{"formula": "c-indium sesquioxide", "case": "phosphorus at the oxygen position (PO), charge +2, spin 1/2, about C1 symmetry, nucleus: In with 5 O at 2.09 to 2.22 Å and 1 P at 2.64 Å, 2.64 Å from the atom with the most spin", "xc": "HSE", "remark": "this charge is never the stable one; the isotropic part lacks core polarization", "Fermi contact hyperfine parameter a of ¹¹⁵In [MHz]": 46.0, "axial hyperfine parameter b for indium-115 (with A∥ = a + 2b) [MHz]": 14.5}